Calculated properties

DFT-HSE06 gives Au at a substitutional site neighboring Mn in an interstitial position in Si (charge +1, spin 3/2, about C3v symmetry, nucleus: Si with 4 Si at 2.35 to 2.42 Å and 1 Mn at 2.77 Å, 2.77 Å from the atom with the most spin, mean of 3 alike) (remark: may be spin-contaminated; sensitive to the k-mesh; the isotropic part lacks core polarization) a smallest-magnitude principal value of the ²⁹Si hyperfine tensor of -3.55 MHz, an intermediate-magnitude principal value of the ²⁹Si hyperfine tensor of -4.24 MHz and a ²⁹Si HF tensor principal value Aii (largest in magnitude) of -8.08 MHz.